Calculated properties

Within DFT-HSE06, an Os substitutional on Ga in zinc-blende gallium arsenide (in its lowest form at each charge) (remark: the spin is unsure; a charge isn't stable at this strain) is found to have a thermodynamic transition level ε(0/-1) relative to the valence band maximum at a hydrostatic volumetric strain of +1.5% of 1.200 eV and a defect level (0/-1) above Ev with +2% biaxial strain in the (001) plane, in the energetically preferred orientation of 1.002 eV. Within DFT-HSE06, a C substitutional on O paired with an Y substitutional on Zr in monoclinic zirconium dioxide [P21/c] (in its lowest form at each charge) (remark: the supercell may bias an open shell's anisotropy; a charge isn't stable at this strain; not checked against measurements) is found to have a thermodynamic transition level ε(+3/+2) relative to the valence band maximum at a hydrostatic volumetric strain of +1.5% of 3.196 eV. A Cu substitutional on Zn paired with a S substitutional on O in zincite (zinc oxide) (in its lowest form at each charge) was studied in DFT-HSE06 (remark: a charge isn't stable at this strain; not checked against measurements), where its thermodynamic transition level ε(+1/0) relative to the valence band maximum at a hydrostatic volumetric strain of +1.5% equals 0.517 eV, its (+1/0) charge transition level above the VBM at -2% biaxial strain in the (001) plane equals 0.439 eV, its (+1/0) charge transition level above the VBM at +2% biaxial strain in the (001) plane equals 0.551 eV and its ε(+1/0) − E_VBM for the lowest-energy orientation under [100] uniaxial stress at -1% strain equals 0.486 eV.